Calculated properties

a-InGaZnO$_{4}$ (cooling rate 270 K/ps), O atom (neighbours Ga at 1.86 Å (which has 4 O), In at 2.15 Å (6 O), In at 2.35 Å (6 O), In at 2.45 Å (6 O)), defect-free, quenched sample 1, 1 eV broadening, energy scale calibrated to ZnO's measured peak by r²SCAN with a full core hole (remark: such values missed their lab check; a learned potential made the glass) => onset of the O K-edge absorption (where the cross-section reaches 0.25 Mb) 531.86 eV, centroid of the O K-edge absorption (over 528 to 548 eV) 538.50 eV, peak energy of the O K-edge absorption (1st of 5 peaks) 533.5 eV, peak energy of the O K-edge absorption (2nd of 5 peaks) 536.6 eV, peak energy of the O K-edge absorption (3rd of 5 peaks) 539.1 eV, peak energy of the O K-edge absorption (4th of 5 peaks) 541.8 eV
indium gallium oxide (amorphous, 1 In per 1 Ga), O atom (neighbours Ga at 1.84 Å (which has 4 O), In at 2.03 Å (5 O), In at 2.21 Å (6 O)), defect-free, quenched sample 2, rearranged to a lower form, 1 eV broadening, energy scale calibrated to ZnO's measured peak by r²SCAN with half a core hole (remark: such values missed their lab check; a learned potential made the glass) => onset of the O K-edge absorption (where the cross-section reaches 0.25 Mb) 531.87 eV, centroid of the O K-edge absorption (over 528 to 548 eV) 538.60 eV, peak energy of the O K-edge absorption (1st of 3 peaks) 536.2 eV, peak energy of the O K-edge absorption (2nd of 3 peaks) 538.7 eV, peak energy of the O K-edge absorption (3rd of 3 peaks) 544.4 eV
amorphous 5:1:3 indium-gallium-zinc oxide, mean spectrum of 8 random O atoms, defect-free, quenched sample 1, 1 eV broadening, energy scale calibrated to ZnO's measured peak by r²SCAN with half a core hole (remark: such values missed their lab check; a learned potential made the glass) => onset of the O K-edge absorption (where the cross-section reaches 0.25 Mb) 531.51 eV, centroid of the O K-edge absorption (over 528 to 548 eV) 538.40 eV, peak energy of the O K-edge absorption (1st of 2 peaks) 534.0 eV, peak energy of the O K-edge absorption (2nd of 2 peaks) 536.9 eV